HSE06 run on Bi4O4Se3 [Amm2] finished: volume = 20 Å³ per atom